Calculated properties

| Crystal | System | Theory | Remark | Result |
|---|---|---|---|---|
| cerium-doped Pca2_1 HfO₂ (12.5% of cation sites) with the dopants filling neighbouring cation planes perpendicular to the polar c axis successively | stress-free, Hf28Ce4O64 cell, uniform polarization reversal with oxygen crossing the cation planes, through Pbcm | r2SCAN+rVV10 | not checked against measurements | polarisation switching barrier 161.8 meV per formula unit; energy difference between the reversed and initial states at fixed dopant positions -0.1 meV per formula unit; half the switched polarization along c 71.1 μC cm⁻² |
| polar orthorhombic (Pca21) HfO2 with Y on 12.5% of the cation sites and compensating vacancies on 3.12% of the O sites, with the dopants filling adjacent cation planes in turn, normal to the polar phase's a axis | stress-free, Hf28Y4O62 cell, uniform polarization reversal with the polar and spacer layers swapping roles | DFT (PBEsol) | not checked against measurements | polarisation switching barrier 60.0 meV per formula unit; energy difference between the reversed and initial states at fixed dopant positions 38.5 meV per formula unit; half the switched polarization along c 44.7 μC cm⁻² |
| cation-codoped polar orthorhombic HfO₂ containing Y (12.5% of cation sites) and Ta (12.5% of cation sites) | stress-free, one quasi-random Hf24Y4Ta4O64 cell, uniform polarization reversal through the tetragonal structure | r2SCAN+rVV10 | not checked against measurements | polarisation switching barrier 58.3 meV per formula unit; energy difference between the reversed and initial states at fixed dopant positions -2.4 meV per formula unit; half the switched polarization along c 53.2 μC cm⁻² |
| wurtzite AlN with B on 8.33% of the cation sites | (0001) film at +3% biaxial strain, one quasi-random Al44B4N48 cell, uniform polarization reversal through the layered hexagonal structure | HSE06 on r2SCAN+rVV10 geometries | not checked against measurements | polarisation switching barrier 232.4 meV per formula unit |
| polar orthorhombic (Pca21) ZrO2 with Te on 12.5% of the cation sites | stress-free, one quasi-random Zr28Te4O64 cell, uniform polarization reversal with the polar and spacer layers swapping roles | r2SCAN+rVV10 | not checked against measurements | polarisation switching barrier 82.5 meV per formula unit; energy difference between the reversed and initial states at fixed dopant positions 8.0 meV per formula unit; half the switched polarization along c 44.0 μC cm⁻² |
| wurtzite AlN with 16.7% La on the cation sublattice, the La atoms occupying only every other basal plane | stress-free, Al40La8N48 cell, lowest unconstrained path found for polarization reversal in 48 formula units | r2SCAN meta-GGA | not checked against measurements | polarisation switching barrier 56.7 meV per formula unit |
| polar Pca2₁ phase of HfO₂ with 3.12 cat.% Ca and compensating vacancies on 1.56% of O sites | (111) film at +3% biaxial strain, one quasi-random Hf31CaO63 cell, lowest unconstrained path found for polarization reversal in 32 formula units | DFT-LDA | not checked against measurements | polarisation switching barrier 15.7 meV per formula unit |
| polar orthorhombic (Pca21) ZrO₂ with Ga on 6.25% of the cation sites and F on 3.12% of the anion sites | stress-free, one quasi-random Zr30Ga2O62F2 cell, uniform polarization reversal with the polar and spacer layers swapping roles | DFT-LDA | not checked against measurements | polarisation switching barrier 47.1 meV per formula unit; energy difference between the reversed and initial states at fixed dopant positions 36.8 meV per formula unit; half the switched polarization along c 49.4 μC cm⁻² |
| polar orthorhombic (Pca21) Hf0.5Zr0.5O2 with Dy on 6.25% of the cation sites and compensating vacancies on 1.56% of the O sites | stress-free, one quasi-random Hf15Zr15Dy2O63 cell, uniform polarization reversal with oxygen crossing the cation planes, through Pbcm | r2SCAN+rVV10 | not checked against measurements | polarisation switching barrier 145.0 meV per formula unit; energy difference between the reversed and initial states at fixed dopant positions 3.7 meV per formula unit; half the switched polarization along c 66.2 μC cm⁻² |
| polar orthorhombic (Pca21) Hf0.5Zr0.5O2 with Ga on 6.25% of the cation sites and compensating vacancies on 1.56% of the O sites | (111) film at 0% biaxial strain, one quasi-random Hf15Zr15Ga2O63 cell, uniform polarization reversal through the tetragonal structure | r2SCAN meta-GGA | not checked against measurements; the tetragonal structure is distorted | polarisation switching barrier 41.6 meV per formula unit; energy difference between the reversed and initial states at fixed dopant positions 33.1 meV per formula unit; half the switched polarization along c 42.3 μC cm⁻² |
| wz-Al₀.₆₇Sc₀.₃₃N with a cation-site La concentration of 16.7% | (0001) film at 0% biaxial strain, one quasi-random Al24Sc16La8N48 cell, uniform polarization reversal through the layered hexagonal structure | HSE06 on r2SCAN+rVV10 geometries | not checked against measurements | polarisation switching barrier 255.4 meV per formula unit |
| wz-Al₀.₇₅Sc₀.₂₅N with a cation-site La concentration of 16.7% | stress-free, one quasi-random Al28Sc12La8N48 cell, lowest unconstrained path found for polarization reversal in 48 formula units | DFT-LDA | not checked against measurements; the path passes a structure below both polar states | polarisation switching barrier 28.2 meV per formula unit |
| wz-Al₀.₆₇Sc₀.₃₃N with a cation-site Y concentration of 8.33% | (0001) film at -2% biaxial strain, one quasi-random Al28Sc16Y4N48 cell, lowest unconstrained path found for polarization reversal in 48 formula units | DFT-LDA | not checked against measurements | polarisation switching barrier 74.6 meV per formula unit |
| wurtzite GaN with Mg on 12.5% of the cation sites and compensating vacancies on 4.17% of the N sites | stress-free, one quasi-random Ga42Mg6N46 cell, uniform polarization reversal through the layered hexagonal structure | r2SCAN+rVV10 | not checked against measurements | polarisation switching barrier 355.6 meV per formula unit; energy difference between the reversed and initial states at fixed dopant positions 7.7 meV per formula unit |
| wz-Al₀.₈₃Sc₀.₁₇N with a cation-site La concentration of 2.08% | stress-free, one quasi-random Al39Sc8LaN48 cell, uniform polarization reversal through the layered hexagonal structure | DFT-LDA | not checked against measurements | polarisation switching barrier 129.9 meV per formula unit; energy difference between the reversed and initial states at fixed dopant positions 2.4 meV per formula unit; half the switched polarization along c 123.3 μC cm⁻² |
| wz-GaN with a cation-site Sc concentration of 45.8% | stress-free, one quasi-random Ga26Sc22N48 cell, lowest unconstrained path found for polarization reversal in 48 formula units | HSE06 on r2SCAN+rVV10 geometries | not checked against measurements | polarisation switching barrier 67.2 meV per formula unit |
| wurtzite AlN with B on 6.25% of the cation sites | stress-free, one quasi-random Al45B3N48 cell, uniform polarization reversal through the layered hexagonal structure | r2SCAN meta-GGA | not checked against measurements | polarisation switching barrier 272.6 meV per formula unit; energy difference between the reversed and initial states at fixed dopant positions 0.0 meV per formula unit |
| cerium-doped Pca2_1 HfO₂ (6.25% of cation sites) with the dopants filling neighbouring cation planes perpendicular to the polar c axis successively | stress-free, Hf30Ce2O64 cell, uniform polarization reversal with the polar and spacer layers swapping roles | HSE06 on r2SCAN+rVV10 geometries | not checked against measurements; may be too low, as this method's own top may lie elsewhere; another path to the same state is lower | polarisation switching barrier 39.3 meV per formula unit |
| polar orthorhombic (Pca21) Hf0.5Zr0.5O2 with Sc on 6.25% of the cation sites and F on 3.12% of the anion sites | stress-free, one quasi-random Hf15Zr15Sc2O62F2 cell, uniform polarization reversal through the tetragonal structure | HSE06 on r2SCAN+rVV10 geometries | not checked against measurements | polarisation switching barrier 62.7 meV per formula unit |
| polar orthorhombic (Pca21) Hf0.5Zr0.5O2 with Y on 6.25% of the cation sites, Ga on 6.25% of the cation sites and compensating vacancies on 3.12% of the O sites | stress-free, one quasi-random Hf14Zr14Y2Ga2O62 cell, lowest unconstrained path found for polarization reversal in 32 formula units | HSE06 on r2SCAN+rVV10 geometries | not checked against measurements | polarisation switching barrier 37.8 meV per formula unit |
| cation-codoped polar orthorhombic HfO₂ containing La (12.5% of cation sites) and Mo (6.25% of cation sites) | stress-free, one quasi-random Hf26La4Mo2O64 cell, uniform polarization reversal with oxygen crossing the cation planes, through Pbcm | HSE06 on r2SCAN+rVV10 geometries | not checked against measurements | polarisation switching barrier 193.2 meV per formula unit |
| wurtzite Zn0.67Mg0.33O with uncompensated vacancies on 2.08% of the O sites | stress-free, one quasi-random Zn32Mg16O47 cell, uniform polarization reversal through the layered hexagonal structure | HSE06 on r2SCAN+rVV10 geometries | not checked against measurements | polarisation switching barrier 71.1 meV per formula unit |
| wz-AlN with a cation-site La concentration of 8.33% | (0001) film at 0% biaxial strain, one quasi-random Al44La4N48 cell, uniform polarization reversal through the layered hexagonal structure | DFT-LDA | not checked against measurements | polarisation switching barrier 421.3 meV per formula unit; energy difference between the reversed and initial states at fixed dopant positions 1.0 meV per formula unit; half the switched polarization along c 128.2 μC cm⁻² |
| polar orthorhombic (space group No. 29) HfO₂ co-substituted with Al (6.25% of cation sites) and Ti (3.12% of cation sites) plus compensating O-site vacancies (1.56% of O sites) | stress-free, one quasi-random Hf29Al2TiO63 cell, uniform polarization reversal with oxygen crossing the cation planes, through Pbcm | r2SCAN+rVV10 | not checked against measurements | polarisation switching barrier 151.3 meV per formula unit; energy difference between the reversed and initial states at fixed dopant positions 12.0 meV per formula unit; half the switched polarization along c 74.2 μC cm⁻² |
| Si-doped polar orthorhombic (Pca2_1) Hf₀.₅Zr₀.₅O₂ with Si on 3.12% of the cation sites and uncompensated vacancies on 1.56% of the O sites | stress-free, one quasi-random Zr16Hf15SiO63 cell, uniform polarization reversal with the polar and spacer layers swapping roles | r2SCAN meta-GGA | not checked against measurements | polarisation switching barrier 74.1 meV per formula unit; energy difference between the reversed and initial states at fixed dopant positions 6.1 meV per formula unit; half the switched polarization along c 48.5 μC cm⁻² |
| wz-GaN with a cation-site B concentration of 4.17% | (0001) film at -2% biaxial strain, one quasi-random Ga46B2N48 cell, uniform polarization reversal through the layered hexagonal structure | r2SCAN+rVV10 | not checked against measurements | polarisation switching barrier 631.1 meV per formula unit; energy difference between the reversed and initial states at fixed dopant positions 0.0 meV per formula unit |
| hexagonal wurtzite ZnO | (0001) film at +3% biaxial strain, uniform polarization reversal through the layered hexagonal structure | DFT-LDA | not checked against measurements | polarisation switching barrier 123.9 meV per formula unit |
| Hf₀.₅Zr₀.₅O₂:Ce (Pca2₁, Ce on 6.25% of cation sites) | (001) film at 0% biaxial strain, one quasi-random Hf15Zr15Ce2O64 cell, uniform polarization reversal with the polar and spacer layers swapping roles | r2SCAN meta-GGA | not checked against measurements | polarisation switching barrier 52.5 meV per formula unit; energy difference between the reversed and initial states at fixed dopant positions -0.3 meV per formula unit; half the switched polarization along c 49.2 μC cm⁻² |
| wz-GaN with a cation-site Lu concentration of 8.33% | (0001) film at -2% biaxial strain, one quasi-random Ga44Lu4N48 cell, uniform polarization reversal through the layered hexagonal structure | r2SCAN meta-GGA | not checked against measurements | polarisation switching barrier 591.3 meV per formula unit; energy difference between the reversed and initial states at fixed dopant positions 0.1 meV per formula unit; half the switched polarization along c 136.6 μC cm⁻² |
| Al₀.₈₃Sc₀.₁₇N in the wurtzite structure with 4.17% of its cations and 4.17% of its nitrogen atoms removed to form compensating vacancies | stress-free, one quasi-random Al38Sc8N46 cell, uniform polarization reversal through the layered hexagonal structure | r2SCAN meta-GGA | not checked against measurements | polarisation switching barrier 90.6 meV per formula unit; energy difference between the reversed and initial states at fixed dopant positions 0.9 meV per formula unit |
| Hf₀.₅Zr₀.₅O₂:Ge (Pca2₁, Ge on 6.25% of cation sites) | (001) film at +1% biaxial strain, one quasi-random Hf15Zr15Ge2O64 cell, uniform polarization reversal with oxygen crossing the cation planes, through Pbcm | r2SCAN+rVV10 | not checked against measurements | polarisation switching barrier 180.0 meV per formula unit; energy difference between the reversed and initial states at fixed dopant positions -0.2 meV per formula unit; half the switched polarization along c 79.0 μC cm⁻² |
| polar orthorhombic (Pca21) ZrO₂ with Sc on 6.25% of the cation sites and F on 3.12% of the anion sites | stress-free, one quasi-random Zr30Sc2O62F2 cell, uniform polarization reversal through the tetragonal structure | DFT (PBEsol) | not checked against measurements | polarisation switching barrier 45.2 meV per formula unit; energy difference between the reversed and initial states at fixed dopant positions 6.5 meV per formula unit; half the switched polarization along c 51.6 μC cm⁻² |